Within PBEsol, cubic ZrTi3N4 (space group Pm-3m, No. 221) is found to have a lattice constant a of 4.316 Å, a density of 6.006 g/cm³, a mean distance to the nearest neighbour of 2.158 Å, a shortest distance from Ti to its first shell of neighbours of 2.158 Å and a longest distance from Ti to its first shell of neighbours of 2.158 Å. orthorhombic BaSrHfZrO6 (space group Pmmm, No. 47) was studied in r2SCAN, where its mean electron mass equals 0.52 m_e.